Calculated properties

formula; system; theory; remark; result
reaction Ru(Me-amd)2(CO)2* → Ru(CH3NC(CH3)NCH2)(Me-amd)(CO)2* + H* on Ru(10-11); Me-amd: N,N'-dimethylacetamidinate; r2SCAN+rVV10//rev-vdW-DF2; this method puts whole depositions too far uphill; reaction energy (each species adsorbed separately) -0.70 eV
clean Mo(110) surface; "reaction Mo(C6H6)2 → C12H11Mo* + H* (by C-H scission) at a full inhibitor layer of aniline (bound by aniline → C6H6N* + ½ H2; 2.6 per nm²), lateral cell area: 1.54 nm²"; r2SCAN+rVV10; "not checked against measurements; a structure isn't fully relaxed; the inhibitors move aside, over an unknown barrier"; reaction energy (from the separated reactants to the adsorbed products) 1.11 eV